Calculated properties

diphosphorus trisulfide (P21/c), keeping the As2S3 lattice by r2SCAN+D3(BJ) (remark: without LO-TO splitting) → ω_max(Γ) 495 cm^-1